Simulation summary

Task: estimate the r2SCAN result for rhombohedral La3MgCo8 in R3m.
Answer: magnetic moment 0.24 μ_B/atom